DFT results

Crystal & Symmetry & Case & Theory & Surface energy [J/m²] \\
\hline
Y2Ru2Al & Cmmm & (111) surface & r2SCAN & 1.07 \\
OsPtSi & Pnma & (011) surface & r2SCAN & 2.25 \\
CsPtSb & #194 & (0001) surface plane & PBE & 0.27 \\
Pa3Sb & #221 & (111) surface plane & PBE & 1.26 \\
CrB-type tungsten monoboride & - & (130) surface plane & r2SCAN & 2.55 \\
HfSeS & #87 & (100) surface plane & r2SCAN+rVV10 & 0.37 \\
AuInCl6 & #5 & (111) surface plane & r2SCAN+rVV10 & 0.18 \\
Rb4Zr6SbTe11 & #6 & (100) surface plane & r2SCAN & 0.27 \\